Relaxed structures from a DFT study of Cr on Ge's site at the 30° Shockley partial in Ge (Fd-3m)

They can include metastable forms and reference structures, such as a clean host or a free molecule. Learned potentials proposed many of the starting structures, and made any amorphous part.

The defect in the dipole's cell (CrGe575, net moment 2 μB), relaxed in r2SCAN:
576
Lattice="21.4749 -19.7064 0.976 20.3655 19.7064 -0.8394 0 0 16.0607" pbc="T T T"
Ge 12.51 9.422 -0.34
Ge 28.777 10.254 -0.284
Ge 17.227 6.146 -0.163
Ge 26.495 6.96 -0.192
Ge 26.481 9.41 -0.206
Ge 14.848 10.236 -0.22
Ge 14.881 12.705 -0.191
Ge 21.941 2.859 -0.054
Ge 17.279 3.687 -0.095
Ge 24.246 3.677 -0.083
Ge 24.192 6.13 -0.143
Ge 19.548 6.961 -0.132
Ge 19.528 9.42 -0.145
Ge 21.854 10.226 -0.142
Ge 21.852 12.687 -0.109
Ge 17.222 13.514 -0.122
Ge 24.167 13.509 -0.14
Ge 24.205 15.967 -0.075
Ge 17.281 15.976 -0.045
Ge 19.619 16.809 -0.025
Ge 19.745 -0.417 0.086
Ge 15.199 0.405 0.072
Ge 22.044 0.403 0.063
Ge 12.935 -0.43 0.153
Ge 12.97 -2.901 0.286
Ge 26.89 -2.864 0.267
Ge 29.329 -6.948 0.425
Ge 10.747 -6.303 0.459
Ge 31.664 -6.09 0.527
Ge 10.741 -3.896 0.458
Ge 31.668 -3.594 0.465
Ge 8.41 -7.022 0.584
Ge 6.141 -2.896 0.702
Ge 34.04 -2.833 0.88
Ge 6.203 -0.41 0.878
Ge 3.947 0.428 0.977
Ge 41.295 -0.425 1.112
Ge 39.01 0.417 1.173
Ge 4.233 2.887 1.204
Ge 34.262 -0.385 1.349
Ge 6.602 3.688 1.282
Ge 6.648 6.155 1.369
Ge 34.563 3.768 1.496
Ge 34.585 6.207 1.539
Ge 8.997 6.941 1.579
Ge 11.346 10.27 1.64
Ge 32.258 3 1.718
Ge 13.711 6.136 1.746
Ge 29.957 7.011 1.671
Ge 29.944 9.45 1.694
Ge 9.599 -0.654 1.793
Ge 11.434 2.81 1.753
Ge 13.754 3.67 1.831
Ge 27.666 6.155 1.806
Ge 16.04 6.958 1.827
Ge 16.017 9.421 1.801
Ge 25.315 10.219 1.809
Ge 25.311 12.672 1.849
Ge 18.459 2.862 1.937
Ge 25.418 2.864 1.926
Ge 20.771 3.682 1.942
Ge 27.711 3.701 1.859
Ge 20.715 6.139 1.885
Ge 23.031 6.951 1.863
Ge 23.003 9.405 1.87
Ge 18.348 10.23 1.859
Ge 18.379 12.694 1.887
Ge 20.705 13.519 1.91
Ge 30.091 -0.393 2.018
Ge 25.552 0.409 2.017
Ge 20.752 15.981 1.977
Ge 23.075 16.807 1.956
Ge 16.287 -0.42 2.133
Ge 23.252 -0.418 2.06
Ge 11.748 0.382 2.133
Ge 18.586 0.407 2.091
Ge 18.766 -16.816 2.194
Ge 21.088 -15.986 2.173
Ge 21.139 -13.527 2.248
Ge 21.068 -3.69 2.209
Ge 16.421 -2.876 2.225
Ge 23.381 -2.872 2.213
Ge 16.526 -12.687 2.306
Ge 23.465 -12.708 2.264
Ge 16.526 -10.237 2.332
Ge 23.481 -10.246 2.296
Ge 18.837 -9.419 2.292
Ge 25.81 -9.432 2.344
Ge 18.813 -6.964 2.279
Ge 25.799 -6.968 2.323
Ge 14.172 -6.165 2.346
Ge 21.126 -6.146 2.268
Ge 14.128 -3.711 2.291
Ge 28.085 -3.68 2.319
Ge 28.127 -6.146 2.404
Ge 9.582 -3.011 2.433
Ge 30.406 -2.82 2.398
Ge 32.241 0.643 2.357
Ge 30.492 -10.279 2.51
Ge 11.897 -9.46 2.456
Ge 11.881 -7.022 2.479
Ge 32.843 -6.949 2.571
Ge 7.252 -6.219 2.611
Ge 7.277 -3.779 2.655
Ge 35.193 -6.165 2.782
Ge 7.579 0.376 2.801
Ge 35.239 -3.698 2.869
Ge 37.608 -2.897 2.948
Ge 2.831 -0.425 2.978
Ge 0.547 0.417 3.04
Ge 37.894 -0.438 3.174
Ge 35.638 0.4 3.273
Ge 7.802 2.824 3.272
Ge 35.699 2.885 3.449
Ge 10.176 6.081 3.624
Ge 33.429 7.011 3.567
Ge 10.173 3.584 3.686
Ge 31.099 3.886 3.692
Ge 31.092 6.292 3.691
Ge 12.511 6.939 3.726
Ge 12.514 9.424 3.679
Ge 28.787 10.236 3.732
Ge 26.502 6.968 3.821
Ge 26.475 9.42 3.813
Ge 14.851 10.241 3.802
Ge 14.875 12.714 3.83
Ge 14.947 2.851 3.884
Ge 28.869 2.891 3.865
Ge 17.271 3.673 3.923
Ge 24.253 3.682 3.932
Ge 17.212 6.132 3.853
Ge 24.196 6.139 3.875
Ge 19.534 6.956 3.881
Ge 19.528 9.416 3.86
Cr 21.84 10.241 3.864
Ge 21.863 12.696 3.91
Ge 17.217 13.516 3.898
Ge 24.174 13.526 3.869
Ge 24.231 15.985 3.934
Ge 28.905 0.42 3.998
Ge 21.95 2.862 3.959
Ge 17.267 15.978 3.982
Ge 19.605 16.808 4.001
Ge 19.794 -0.414 4.088
Ge 26.64 -0.415 4.078
Ge 15.073 0.399 4.121
Ge 22.093 0.407 4.065
Ge 22.221 -16.817 4.173
Ge 17.635 -15.98 4.226
Ge 24.56 -15.986 4.196
Ge 17.594 -3.695 4.232
Ge 24.56 -3.696 4.245
Ge 19.897 -2.87 4.205
Ge 12.765 -0.457 4.232
Ge 17.672 -13.523 4.294
Ge 24.62 -13.525 4.275
Ge 19.987 -12.702 4.266
Ge 26.96 -12.714 4.342
Ge 19.993 -10.243 4.297
Ge 15.367 -9.422 4.35
Ge 22.313 -9.426 4.3
Ge 15.345 -6.972 4.341
Ge 22.292 -6.967 4.285
Ge 24.614 -6.154 4.314
Ge 17.651 -6.149 4.288
Ge 12.971 -2.904 4.308
Ge 26.875 -2.863 4.285
Ge 13.068 -10.264 4.431
Ge 26.986 -10.244 4.366
Ge 29.334 -6.948 4.439
Ge 29.325 -9.431 4.488
Ge 10.698 -6.174 4.484
Ge 31.673 -6.094 4.537
Ge 10.682 -3.711 4.491
Ge 31.687 -3.6 4.474
Ge 8.405 -7.023 4.6
Ge 6.19 -2.92 4.707
Ge 6.402 -0.453 4.824
Ge 34.077 -2.856 4.876
Ge 4.099 0.409 4.941
Ge 32.312 0.637 4.924
Ge 41.228 -0.425 5.173
Ge 38.941 0.414 5.246
Ge 4.256 2.879 5.207
Ge 34.449 -0.423 5.255
Ge 6.617 3.68 5.278
Ge 6.658 6.15 5.373
Ge 34.586 3.777 5.477
Ge 34.592 6.213 5.548
Ge 32.291 2.99 5.599
Ge 9.003 6.94 5.59
Ge 29.952 7.017 5.738
Ge 29.942 9.453 5.736
Ge 11.346 10.272 5.656
Ge 11.403 2.793 5.784
Ge 13.7 6.124 5.767
Ge 27.66 6.158 5.825
Ge 16.034 6.95 5.844
Ge 16.019 9.416 5.823
Ge 25.308 10.219 5.835
Ge 30.266 -0.366 5.925
Ge 25.413 2.865 5.949
Ge 13.737 3.652 5.853
Ge 27.704 3.704 5.869
Ge 20.718 6.139 5.891
Ge 23.035 6.951 5.89
Ge 22.992 9.403 5.856
Ge 18.353 10.226 5.864
Ge 18.383 12.69 5.898
Ge 25.304 12.671 5.861
Ge 20.706 13.53 5.912
Ge 18.464 2.863 5.95
Ge 20.774 3.682 5.954
Ge 20.758 15.989 5.992
Ge 23.087 16.811 5.963
Ge 16.324 -0.421 6.099
Ge 23.224 -0.419 6.108
Ge 18.614 0.408 6.073
Ge 25.514 0.41 6.082
Ge 18.754 -16.817 6.218
Ge 21.079 -15.984 6.196
Ge 21.065 -3.691 6.227
Ge 16.426 -2.877 6.231
Ge 23.376 -2.873 6.231
Ge 21.134 -13.524 6.267
Ge 16.532 -12.683 6.315
Ge 23.46 -12.701 6.283
Ge 16.527 -10.234 6.347
Ge 23.481 -10.24 6.312
Ge 18.838 -9.418 6.309
Ge 18.811 -6.964 6.299
Ge 25.806 -6.959 6.337
Ge 21.124 -6.147 6.286
Ge 14.134 -3.714 6.312
Ge 28.103 -3.662 6.329
Ge 11.574 0.356 6.256
Ge 11.896 -9.464 6.442
Ge 25.813 -9.425 6.361
Ge 11.886 -7.027 6.442
Ge 14.178 -6.168 6.354
Ge 28.139 -6.133 6.415
Ge 30.437 -2.802 6.398
Ge 30.494 -10.28 6.525
Ge 32.838 -6.947 6.591
Ge 7.244 -6.224 6.631
Ge 9.549 -3 6.582
Ge 7.254 -3.787 6.703
Ge 35.184 -6.159 6.808
Ge 35.225 -3.688 6.904
Ge 2.9 -0.421 6.936
Ge 7.393 0.415 6.927
Ge 37.586 -2.886 6.974
Ge 0.614 0.418 7.01
Ge 37.743 -0.417 7.24
Ge 9.529 -0.647 7.258
Ge 7.765 2.848 7.306
Ge 35.441 0.449 7.357
Ge 35.655 2.915 7.473
Ge 10.167 6.085 7.644
Ge 33.433 7.012 7.58
Ge 10.155 3.591 7.708
Ge 31.157 3.7 7.69
Ge 31.14 6.163 7.696
Ge 12.506 6.939 7.743
Ge 12.512 9.423 7.693
Ge 28.774 10.255 7.748
Ge 26.494 6.961 7.839
Ge 26.476 9.41 7.833
Ge 14.851 10.237 7.819
Ge 14.881 12.706 7.84
Ge 29.073 0.445 7.95
Ge 14.965 2.853 7.896
Ge 28.868 2.893 7.872
Ge 17.28 3.687 7.936
Ge 17.227 6.146 7.867
Ge 24.192 6.13 7.899
Ge 19.549 6.961 7.892
Ge 19.528 9.42 7.877
Ge 21.853 10.228 7.881
Ge 21.85 12.69 7.911
Ge 17.222 13.516 7.905
Ge 24.166 13.511 7.884
Ge 21.942 2.859 7.976
Ge 24.246 3.677 7.951
Ge 17.281 15.978 7.986
Ge 24.205 15.969 7.954
Ge 19.618 16.815 8.014
Ge 19.745 -0.417 8.117
Ge 26.766 -0.412 8.06
Ge 15.199 0.405 8.103
Ge 22.044 0.403 8.093
Ge 22.236 -16.816 8.181
Ge 17.615 -15.983 8.247
Ge 24.574 -15.988 8.2
Ge 17.586 -3.693 8.25
Ge 19.888 -2.872 8.222
Ge 12.935 -0.43 8.183
Ge 17.662 -13.524 8.311
Ge 24.627 -13.527 8.283
Ge 19.98 -12.703 8.283
Ge 19.994 -10.244 8.312
Ge 22.315 -9.424 8.316
Ge 22.298 -6.965 8.3
Ge 17.64 -6.149 8.305
Ge 24.621 -6.149 8.327
Ge 24.567 -3.689 8.258
Ge 12.969 -2.901 8.317
Ge 26.89 -2.864 8.297
Ge 26.967 -12.722 8.351
Ge 13.051 -10.247 8.447
Ge 26.988 -10.25 8.379
Ge 15.361 -9.428 8.365
Ge 15.334 -6.977 8.359
Ge 29.325 -9.432 8.502
Ge 29.329 -6.947 8.455
Ge 10.747 -6.303 8.489
Ge 10.741 -3.896 8.489
Ge 31.668 -3.593 8.495
Ge 8.409 -7.022 8.613
Ge 31.664 -6.09 8.557
Ge 6.141 -2.895 8.732
Ge 34.04 -2.833 8.91
Ge 6.203 -0.409 8.909
Ge 3.948 0.43 9.008
Ge 41.294 -0.42 9.145
Ge 39.009 0.418 9.204
Ge 4.233 2.888 9.234
Ge 6.603 3.688 9.313
Ge 34.263 -0.385 9.379
Ge 6.648 6.156 9.399
Ge 34.564 3.768 9.526
Ge 34.585 6.207 9.569
Ge 8.997 6.941 9.61
Ge 32.259 3 9.748
Ge 29.959 7.011 9.701
Ge 29.944 9.449 9.725
Ge 11.346 10.271 9.672
Ge 9.6 -0.654 9.824
Ge 11.435 2.81 9.784
Ge 13.713 6.137 9.777
Ge 27.668 6.154 9.835
Ge 16.03 9.423 9.837
Ge 25.314 10.227 9.847
Ge 13.755 3.671 9.862
Ge 27.711 3.699 9.89
Ge 20.712 6.137 9.911
Ge 16.042 6.959 9.858
Ge 23.026 6.954 9.902
Ge 23.003 9.408 9.892
Ge 18.36 10.236 9.883
Ge 18.376 12.698 9.916
Ge 25.311 12.678 9.872
Ge 20.703 13.516 9.931
Ge 30.091 -0.393 10.048
Ge 25.553 0.406 10.048
Ge 18.459 2.863 9.968
Ge 25.42 2.862 9.958
Ge 20.771 3.681 9.972
Ge 20.753 15.976 10.009
Ge 23.076 16.807 9.987
Ge 23.252 -0.418 10.09
Ge 18.586 0.408 10.122
Ge 18.765 -16.815 10.225
Ge 21.088 -15.985 10.204
Ge 21.068 -3.69 10.239
Ge 23.38 -2.872 10.244
Ge 16.287 -0.42 10.164
Ge 11.749 0.383 10.164
Ge 21.139 -13.526 10.278
Ge 16.526 -12.687 10.336
Ge 23.465 -12.707 10.294
Ge 23.481 -10.246 10.326
Ge 18.837 -9.419 10.322
Ge 18.813 -6.965 10.309
Ge 21.126 -6.146 10.298
Ge 14.128 -3.711 10.322
Ge 28.085 -3.68 10.349
Ge 16.421 -2.876 10.255
Ge 16.526 -10.237 10.362
Ge 25.81 -9.432 10.374
Ge 25.798 -6.968 10.353
Ge 14.172 -6.165 10.376
Ge 28.127 -6.146 10.434
Ge 30.405 -2.82 10.428
Ge 32.241 0.643 10.387
Ge 30.493 -10.278 10.541
Ge 11.897 -9.46 10.486
Ge 11.881 -7.021 10.51
Ge 9.581 -3.011 10.463
Ge 32.843 -6.949 10.601
Ge 7.253 -6.218 10.641
Ge 7.276 -3.779 10.685
Ge 35.193 -6.164 10.813
Ge 7.578 0.375 10.833
Ge 35.239 -3.697 10.899
Ge 37.608 -2.896 10.978
Ge 2.831 -0.427 11.009
Ge 0.548 0.419 11.072
Ge 37.894 -0.438 11.205
Ge 35.638 0.4 11.303
Ge 7.801 2.823 11.302
Ge 35.699 2.885 11.479
Ge 33.431 7.011 11.597
Ge 10.172 3.584 11.716
Ge 31.1 3.885 11.722
Ge 10.177 6.081 11.654
Ge 31.093 6.292 11.721
Ge 12.515 9.424 11.709
Ge 12.511 6.939 11.756
Ge 26.478 9.418 11.844
Ge 14.853 10.241 11.832
Ge 28.789 10.237 11.763
Ge 14.95 2.854 11.914
Ge 28.871 2.89 11.895
Ge 17.219 6.14 11.884
Ge 24.2 6.138 11.906
Ge 19.542 6.956 11.911
Ge 26.506 6.967 11.851
Ge 19.524 9.416 11.895
Ge 21.843 10.236 11.898
Ge 14.874 12.713 11.861
Ge 21.859 12.694 11.929
Ge 17.216 13.517 11.929
Ge 24.178 13.512 11.9
Ge 28.906 0.419 12.029
Ge 21.95 2.862 11.99
Ge 17.273 3.68 11.954
Ge 24.253 3.681 11.962
Ge 17.268 15.979 12.012
Ge 24.225 15.972 11.964
Ge 19.606 16.807 12.033
Ge 19.794 -0.414 12.118
Ge 26.641 -0.417 12.109
Ge 22.093 0.407 12.095
Ge 22.221 -16.816 12.203
Ge 24.561 -15.986 12.227
Ge 19.896 -2.869 12.235
Ge 15.074 0.402 12.152
Ge 17.635 -15.98 12.257
Ge 17.672 -13.523 12.324
Ge 24.62 -13.525 12.306
Ge 19.987 -12.702 12.296
Ge 19.993 -10.243 12.327
Ge 22.313 -9.426 12.33
Ge 22.292 -6.968 12.316
Ge 24.614 -6.155 12.344
Ge 17.651 -6.149 12.318
Ge 17.594 -3.695 12.263
Ge 24.56 -3.696 12.276
Ge 12.971 -2.903 12.339
Ge 26.875 -2.865 12.316
Ge 12.767 -0.456 12.262
Ge 26.96 -12.714 12.372
Ge 26.986 -10.244 12.396
Ge 15.368 -9.422 12.379
Ge 15.345 -6.972 12.372
Ge 13.07 -10.264 12.461
Ge 29.325 -9.431 12.518
Ge 29.334 -6.948 12.469
Ge 10.699 -6.174 12.514
Ge 10.683 -3.711 12.521
Ge 31.687 -3.6 12.504
Ge 8.406 -7.022 12.63
Ge 31.673 -6.094 12.568
Ge 6.184 -2.927 12.738
Ge 34.076 -2.856 12.907
Ge 6.4 -0.46 12.854
Ge 4.099 0.407 12.972
Ge 32.312 0.637 12.954
Ge 41.228 -0.427 13.203
Ge 4.256 2.876 13.238
Ge 34.449 -0.423 13.285
Ge 38.942 0.414 13.277
Ge 6.617 3.679 13.308
Ge 6.657 6.149 13.403
Ge 34.587 3.777 13.508
Ge 32.292 2.989 13.629
Ge 34.593 6.213 13.579
Ge 9.002 6.939 13.62
Ge 11.344 10.272 13.685
Ge 11.404 2.792 13.813
Ge 13.702 6.124 13.796
Ge 29.954 7.016 13.768
Ge 29.946 9.453 13.765
Ge 13.737 3.652 13.882
Ge 27.705 3.702 13.899
Ge 20.714 6.138 13.927
Ge 27.662 6.156 13.856
Ge 16.034 6.95 13.875
Ge 23.028 6.953 13.912
Ge 16.028 9.417 13.85
Ge 23.002 9.406 13.897
Ge 18.36 10.23 13.902
Ge 25.313 10.223 13.864
Ge 18.381 12.692 13.93
Ge 25.306 12.673 13.897
Ge 20.708 13.513 13.948
Ge 30.267 -0.367 13.956
Ge 18.464 2.864 13.98
Ge 25.415 2.864 13.978
Ge 20.774 3.682 13.985
Ge 20.762 15.973 14.017
Ge 23.087 16.806 13.994
Ge 16.325 -0.421 14.129
Ge 23.224 -0.419 14.138
Ge 18.614 0.409 14.103
Ge 25.515 0.408 14.112
Ge 18.754 -16.817 14.249
Ge 21.079 -15.984 14.227
Ge 21.134 -13.525 14.298
Ge 16.533 -12.683 14.346
Ge 23.46 -12.702 14.313
Ge 23.481 -10.24 14.342
Ge 18.838 -9.418 14.34
Ge 18.811 -6.964 14.329
Ge 21.123 -6.147 14.317
Ge 14.135 -3.714 14.343
Ge 21.065 -3.691 14.257
Ge 16.426 -2.877 14.262
Ge 23.376 -2.873 14.262
Ge 11.574 0.356 14.286
Ge 16.527 -10.234 14.377
Ge 25.812 -9.425 14.392
Ge 25.806 -6.959 14.368
Ge 14.178 -6.168 14.384
Ge 28.138 -6.134 14.445
Ge 28.103 -3.662 14.36
Ge 30.437 -2.802 14.429
Ge 11.899 -9.464 14.472
Ge 11.886 -7.027 14.472
Ge 30.493 -10.281 14.554
Ge 32.837 -6.948 14.621
Ge 9.548 -3 14.612
Ge 7.246 -6.225 14.663
Ge 7.253 -3.788 14.734
Ge 35.183 -6.159 14.838
Ge 35.224 -3.688 14.935
Ge 37.586 -2.887 15.004
Ge 2.9 -0.425 14.965
Ge 0.614 0.417 15.039
Ge 7.392 0.412 14.957
Ge 9.529 -0.648 15.287
Ge 37.742 -0.418 15.27
Ge 7.764 2.846 15.336
Ge 35.441 0.448 15.388
Ge 35.656 2.915 15.504
Ge 33.433 7.012 15.61
Ge 10.154 3.59 15.738
Ge 31.157 3.7 15.72
Ge 10.166 6.085 15.674
Ge 31.14 6.163 15.728
Ge 12.505 6.939 15.771
Ge 14.965 2.853 15.926
Ge 28.869 2.893 15.904
Ge 29.073 0.445 15.98
Ge 26.766 -0.412 16.09
Ge 22.236 -16.817 16.211
Ge 24.574 -15.99 16.23
Ge 17.615 -15.983 16.278
Ge 17.662 -13.524 16.342
Ge 24.626 -13.528 16.314
Ge 19.981 -12.703 16.314
Ge 19.994 -10.244 16.343
Ge 22.314 -9.425 16.347
Ge 22.298 -6.965 16.33
Ge 17.64 -6.149 16.335
Ge 17.586 -3.693 16.28
Ge 24.567 -3.688 16.288
Ge 19.888 -2.871 16.252
Ge 26.967 -12.723 16.381
Ge 26.987 -10.25 16.41
Ge 15.361 -9.428 16.396
Ge 15.334 -6.977 16.39
Ge 24.621 -6.149 16.358
Ge 13.051 -10.247 16.478
Ge 29.324 -9.433 16.532
